crystal & symmetry & method & result \\
\hline
NbOsSi & P-62m & PBE & total magnetic moment per atom 0.0 Bohr magnetons per atom \\
SiTeS & R-3 & r2SCAN & optical dielectric constant calculated with r2SCAN 4.72 \\
cubic Dy1 Mg7 & Im$\bar{3}$m & PBE & volume per atom 24 Å^3/atom \\
orthorhombic Bi1 Br2 O2 Tl1 & Pmmn & HSE06 & calculated band gap 1.8 eV \\
tetragonal Al1 Ni1 Ti1 & P4$_{1}$22 & r2SCAN & bulk modulus 150 GPa \\
CsAgBr3 & Pm-3m & r2SCAN & volume per atom 32 Å^3/atom \\
hexagonal Br3 Cs1 V1 & P6$_{3}$/mmc & PBE & density ρ 4.23 g/cm³; E$_{compound}$ − E$_{competing}$ phases -43 meV/atom; E$_{coh}$ 3.34 eV/atom \\
W8B2C7 & R-3m & r2SCAN & total magnetic moment per atom 0.0 Bohr magnetons per atom \\